CCSD(T)//ωB97X-D3(BJ) predicts that the fragmentation of gaseous Ga(SiH3)2 into Ga(SiH3) and SiH3⁻ upon electron capture (remark: not checked against measurements) has a thermochemical threshold E_th(0 K) of 0.04 eV.

r²SCAN-D4//ωB97X-D3(BJ) predicts that the gas-phase dissociative ionization e⁻ + MoCp2H → MoCpH + Cp⁺ + 2 e⁻ (remark: not checked against measurements; a ground state's spin is unsure) has a thermochemical threshold E_th(0 K) of 13.01 eV.

ωB97M-V//ωB97X-D3(BJ) predicts that the gas-phase dissociative ionization e⁻ + RuO3F → RuO2F + O⁺ + 2 e⁻ (remark: not checked against measurements) has a thermochemical threshold E_th(0 K) of 16.65 eV.

ωB97M-V//ωB97X-D3(BJ) gives the gas-phase dissociative ionization e⁻ + GaH3(PH3) → GaH3 + PH3⁺ + 2 e⁻ (remark: not checked against measurements) a thermochemical threshold E_th(0 K) of 10.27 eV.

B2GP-PLYP-D3(BJ)//ωB97X-D3(BJ) gives the gas-phase dissociative electron attachment e⁻ + Mo(allyl) → Mo + allyl⁻ (remark: not checked against measurements) a thermochemical threshold E_th(0 K) of 1.54 eV.

B2GP-PLYP-D3(BJ)//ωB97X-D3(BJ) gives the gas-phase dissociative ionization e⁻ + MoO2MeCl → Mo(O)MeCl + O⁺ + 2 e⁻ (remark: not checked against measurements) a thermochemical threshold E_th(0 K) of 20.38 eV.

r²SCAN-D4//ωB97X-D3(BJ) predicts that the gas-phase ion-pair formation e⁻ + Si(nPr)F3 → SiF3⁻ + nPr⁺ (rearranged) + e⁻ (remark: not checked against measurements) has a thermochemical threshold E_th(0 K) of 8.95 eV.

r²SCAN-D4//ωB97X-D3(BJ) predicts that the gas-phase electron-impact dissociative ionization e + Ru(CO)4(PF3) → Ru(CO)4⁺ + PF3 + 2e (remark: not checked against measurements) has a thermochemical threshold E_th(0 K) of 9.22 eV.